Task: estimate the HSE06+D3(BJ) result for monoclinic C$_{10}$H$_8$As$_3$O$_6$V in C2, No. 5.
Answer: theoretical energy band gap 2.5 eV